Calculated properties

| Crystal | Symmetry | Case | Method | Remark | Result |
|---|---|---|---|---|---|
| the aqueous oxidation of the Si-Si bond of SiH2(OH)-Si(SiH3)2GeH3 (a cluster model of SiGe) by peracetic acid | - | 3 further explicit waters, etchant at 1 mol/L, multistep oxidation | ωB97M-V/C-PCM//B3LYP-D4 | this method missed its lab check | Gibbs free energy barrier at 25 °C (largest rise from the reactants or any preceding minimum) 100.5 kJ mol⁻¹; log10 of the Eyring rate constant per bond (s⁻¹) at 25 °C and 1 M etchant -4.8 |
| amorphous WO<sub>3</sub> with 4.1 × 10¹⁴ OH/cm² (model of W native oxide) | - | reaction O-[C5H13O2Si]* + Hf(NMe2)4 → O-Hf(NMe2)3* + [C5H13O2Si]NMe2 (Hf(NMe2)4 = tetrakis(dimethylamido)hafnium) at a full inhibitor layer of trimethoxy(propyl)silane (bound by Si(nPr)(OMe)3 + H* → SiC5H13O2* + CH4O; 2.0 per nm²), lateral cell area 1.46 nm², under 10 Pa of gas | transition-state theory on HSE06-D3(BJ)//r2SCAN+rVV10 | not checked against measurements; from a constrained structure, not a true saddle; its electronic state is in doubt; one patch of a glass that a learned potential made; with estimated vibrations | log10 of the rate constant from the adsorbed state in s⁻¹ at 250 °C -10.5 |
| (10-14) facet of NiCl<sub>2</sub> | - | reaction Ni(N2H4)* + 2 Cl* → Ni vacancy + NiCl2(N2H4)(g) at a top Ni atom (originally bonded to 5 Cl), surface unit cell of 1.44 nm² | ωB97M-V//r2SCAN+rVV10 | not checked against measurements | desorption energy (E<sub>des</sub>) of the etch product 3.50 eV |
| bare Mo(110) surface | - | Mo(CO)6 adsorbed on a full inhibitor layer of butanal (bound by butanal → C4H7O* + ½ H2; 5.9 per nm²), less one molecule per cell,, lateral cell area 1.54 nm², under 10 Pa of gas | transition-state theory on rev-vdW-DF2//r2SCAN+rVV10 | not checked against measurements; with estimated vibrations | log10 of the equilibrium fractional coverage of the molecular (non-dissociated) precursor state at 250 °C, ignoring its reactions -10.3 |
| gas-phase reaction Se(OEt)2 + H2O → Se(OH)(OEt) + EtOH | - | - | ωB97M(2)//PBE0-D3(BJ) | not checked against measurements; the barrier from the reactants' complex may be much higher | enthalpy of activation at 298 K (one step, relative to separated reactants) 122.8 kJ mol⁻¹ |
| monoclinic HfO2 | P21/c | Mg on Hf's site next to N on O's site, in its lowest form at each charge | DFT (r2SCAN) | its two charges lie on unlike sites or axes; not checked against measurements | E(0/+) - E<sub>VBM</sub> 1.26 eV; pressure dependence of the (+1/0) level above E<sub>V</sub>, d(E<sub>T</sub> − E<sub>V</sub>)/dP -9 meV/GPa; rate of change with pressure of E<sub>C</sub> − E<sub>T</sub> for the (+1/0) level 14 meV/GPa |
| hexagonal CuLi<sub>2</sub>P | P6<sub>3</sub>/mmc, #194 | r2SCAN-relaxed structure | DFT (PBEsol) | - | mean Fermi velocity v<sub>F</sub> 6.73 ×10⁵ m/s |
| wurtzite GaN | P63mc | F on N's site next to a vacancy of Ga, charge +1, spin 1, about Cs symmetry, nucleus: Ga with 4 N at 1.93 to 1.95 Å, 1.93 Å from the atom with the most spin, mean of 2 alike | r2SCAN on HSE06 geometries | the ground state is unsure | C<sub>Q</sub>(⁶⁹Ga) 11.0 MHz; atomic spin population (Voronoi partitioning) -0.007 electrons |
| diamond cubic Si | Fd-3m | interstitial vanadium (V, which isn't a vacancy), charge +1, spin 2, about D2d symmetry, nucleus: Si with 4 Si at 2.35 to 2.36 Å, 6.1 Å from the atom with the most spin, mean of 8 alike | PBEsol on HSE06 geometries | the ground state is unsure; not a gapped ground state in this method; the isotropic part lacks core polarization | ²⁹Si isotropic hyperfine coupling constant -2.25 MHz; A<sub>dip</sub>(²⁹Si) (A∥ = A<sub>iso</sub> + 2A_dip) -0.19 MHz |
| the reaction SiH2Cl* → SiHCl* + H* on Si-terminated CoSi2(111) | - | - | harmonic transition-state theory on RPBE//rev-vdW-DF2 | - | log10(k<sub>f</sub>/s⁻¹) at 200 °C 11.1; log10(k<sub>f</sub>/s⁻¹) at 300 °C 11.4; log10(k<sub>f</sub>/s⁻¹) at 400 °C 11.6; log₁₀(k_−1/s⁻¹), reverse step, per site with θ = 1 for each reacting adsorbate, T = 300 °C 8.1 |
| the gas-phase dissociation SO2F2⁺ → SO2F + F⁺ | - | - | ωB97M-V//ωB97X-D3(BJ) | not checked against measurements | energy of dissociation at 0 K 9.08 eV |
| gaseous MoOF3 | - | - | PBE0-D3(BJ) | - | dipole moment of the molecule, μ 1.33 D; energy of the highest occupied molecular orbital -7.37 eV; calculated HOMO-LUMO energy gap 3.67 eV; zero-point vibrational energy (ZPVE) 23.8 kJ mol⁻¹; standard entropy S° at 298 K 349 J/(mol K); harmonic ν̃ of the most intense IR band 688 1/cm |
| zinc-blende AlAs | F-43m, #216 | point defect Cr<sub>i</sub> | DD-RSH-CAM | a lower state may be missing; a charge may not be stable; a further charge may be stable; this method missed its lab check | most positive stable charge 2 e |
| In<sub>2</sub>O<sub>3</sub> in the amorphous state | - | O atom (bonded to 4 In; 3.77 Å from the defect) at interstitial H (charge +1; as a hydroxyl; nearest metals In at 2.5 Å, In at 2.6 Å, In at 2.7 Å, In at 2.7 Å and In at 2.7 Å) | LAK on r2SCAN geometries | such values missed their lab check; a learned potential made the glass; the sign means little, as η is near 1 | nuclear quadrupole coupling constant C_Q of ¹⁷O -1.88 MHz |
| SiF<sub>3</sub>I* ⟶ SiF<sub>2</sub>I* + F* dissociation on the mixed Ru/Si-terminated (110) facet of RuSi (CsCl type) | - | - | optB88-vdW//rev-vdW-DF2 | the same calculation in rev-vdW-DF2 missed its lab check; only an estimate, as no saddle converged | activation energy (E<sub>a</sub>) relative to the adsorbed reactant state 1.04 eV; saddle-point energy with respect to the gaseous reactant 0.47 eV |
| Gd,Ga-codoped polar orthorhombic (Pca2_1) Hf<sub>0.5</sub>Zr<sub>0.5</sub>O<sub>2</sub> with Gd on 3.12% and Ga on 3.12% of the cation sites and compensating vacancies on 1.56% of the O sites | - | zero stress, single Hf<sub>15</sub>Zr<sub>15</sub>GdGaO<sub>63</sub> SQS, lowest-energy unconstrained switching path found, 32 f.u. reversed | DFT (PBEsol) | not checked against measurements | energy barrier for polarization reversal 31.3 meV per formula unit |
| Si0.5Ge0.5(100)-(2×1), with one H on each dimer atom | - | band of the Hf-Si stretch of Si bonded to three Ge and Hf (mixed with the motion of the slab's own bonds; Hf-Cl stretch of Cl bonded to Hf; one mode per cell) at the reacting site after the step Si-H* + HfCl4 → Si-HfCl3* + HCl, 1.2 nm² cell | DFT (PBEsol) | one random arrangement of the alloy; the product may have lower forms; less sure, as it couples to atoms that were held | ν̃_harm 378 1/cm |
| clean (001) face of TiSi<sub>2</sub> in the C54 structure | - | surface Ti atom (bonded to 7 Si, and to O and C of the adsorbate; level with the adsorbate-free surface's top heavy atom; one of 2 alike) beside intact adsorbed W(CO)6, adsorbed at a surface density of 0.64 × 10¹⁴ per cm² | PBEsol ΔSCF on r2SCAN+rVV10 geometries | its lab check passed, but had no case like this; the thin slab distorts; the surface is metastable, as it has a lower form; at best metastable, as a reacted form is lower | Ti 2p3/2 CLS relative to the substrate component 0.63 eV |
| LaRuSi3 | I4mm | r2SCAN structure | r2SCAN + Boltzmann transport with a constant mean free path | this method missed its lab check; the bands' parts of the mean Hall coefficient nearly cancel, so unequal scattering could change even its sign | ordinary Hall coefficient for B ∥ a and ω<sub>cτ</sub> ≪ 1 at 295 K (R<sub>H</sub> < 0 for electrons) 1.12 ×10⁻¹⁰ m³/C; low-field ordinary Hall coefficient R<sub>H</sub> at 295 K for B ∥ c 1.68 ×10⁻¹⁰ m³/C; direction-averaged initial slope dρ_H/dB of the ordinary Hall resistivity at 295 K (negative if electron-like) 1.30 ×10⁻¹⁰ m³/C |
| polar orthorhombic (Pca21) Hf0.5Zr0.5O2 with Ga on 6.25% of the cation sites, Sc on 6.25% of the cation sites and compensating vacancies on 3.12% of the O sites | - | stress-free, one quasi-random Hf14Zr14Ga2Sc2O62 cell, single domain, axis 1 the long one and 3 along the polarization as counted from fluorite | r2SCAN+rVV10 | not checked against measurements; a more distorted form of the stress-free polar phase is lower | e33 piezoelectric coefficient -1.74 C/m2; e31 piezoelectric coefficient -2.03 C/m2; e32 piezoelectric coefficient -1.73 C/m2; e15 piezoelectric coefficient -0.23 C/m2; e24 piezoelectric coefficient 0.50 C/m2 |
| gaseous FeBr2⁻ | - | quartet, anion of: iron dibromide | ωB97X-D3(BJ) | - | stockholder (Hirshfeld) charge on Fe -0.12 e; Hirshfeld charge per Br atom -0.44 e; Hirshfeld spin density on Fe 2.89; unpaired spin population on each bromine from Hirshfeld analysis 0.06 |
| clean GaP(110) | - | reaction Bi (adatom) + P (top layer) → Bi (top layer) + P (adatom) (an adatom's exchange into the top layer), 1.25 nm² cell | r2SCAN+rVV10 | not checked against measurements; a lower path may exist | activation energy 1.98 eV; reverse activation energy 0.86 eV |
| bare Cu(111) | - | ordered monolayer of the amine C4H11N (R-NH2 → RNH2*, R = butyl), 3.64 molecules per nm², 1 per cell | r2SCAN+rVV10 on rev-vdW-DF2 geometries | not checked against measurements | monolayer formation energy per molecule from the uncoated substrate and the vapor (negative values favorable) -1.04 eV; Φ<sub>bare</sub> 4.95 eV |
| ZrO<sub>2</sub> in space group Pca2₁ (No. 29) | - | (111) thin film under -1% epitaxial strain, equal biaxial, single-domain, Cartesian 1 along the longest lattice vector, 3 along +P with fluorite as the zero of polarization | DFT (r2SCAN) | not checked against measurements | stiffness tensor element c<sub>44</sub> 88 GPa; stiffness tensor element c<sub>55</sub> 91 GPa; stiffness tensor element c<sub>66</sub> 128 GPa |